DFT results

Sr2Rh3P3 [Immm] | r²SCAN | ρ 6.61 g/cc | formation energy with respect to competing phases 110 meV atom⁻¹ | cohesive energy (E_coh) 4.77 eV atom⁻¹ | total density of states (TDOS) at EF 0.34 per eV per atom